formula	space group	method	remark	result	observed
Au₂SnBi	P3m1	PET-OMat-S (machine-learned potential)	-	enthalpy of formation -0.11 eV per atom	-
Na4SnP2	R-3m	LDA	doubtful: it includes the strain energy of another functional's geometry	enthalpy of formation -0.18 eV per atom	-
AuCN	R3m	HSE06+D3	-	elastic constant C44 -0.56 GPa	-
HgS	P42/mnm	AM05	-	enthalpy of formation -0.26 eV per atom	HgS (cinnabar, P3121): formation enthalpy = -13.9 kcal/mol, or -0.301 eV/atom (red form)